Calculated properties

*CH$_{3}$C(CH$_{3}$)NCH → *CH$_{3}$C(CH$_{3}$)NC + *H on the Ni/Si-terminated NiSi(111) facet by harmonic transition-state theory on rev-vdW-DF2 (remark: this method missed its lab check on barriers) => log10 k$_{fwd}$ (s⁻¹) at 200 °C 0.9, log10 k$_{fwd}$ (s⁻¹) at 300 °C 2.9, log10 k$_{fwd}$ (s⁻¹) at 400 °C 4.3, log10 of the reverse rate constant in s⁻¹ at 300 °C, per site at unit coverages 3.0
reaction MoH2(EtCp)2* + O* → MoH2(cyclo[C(CH2CH2)CHCHCHCH])(EtCp)* + OH* on Mo(110) by harmonic transition-state theory on r²SCAN+rVV10//rev-vdW-DF2 (remark: the same calculation in rev-vdW-DF2 missed its lab check on barriers) => log10 of the forward rate constant in s⁻¹ at 200 °C, per site at unit coverages -10.9, log10 of the forward rate constant in s⁻¹ at 300 °C, per site at unit coverages -6.8, log10 of the forward rate constant in s⁻¹ at 400 °C, per site at unit coverages -3.9, log10 of the reverse rate constant in s⁻¹ at 300 °C, per site at unit coverages -0.9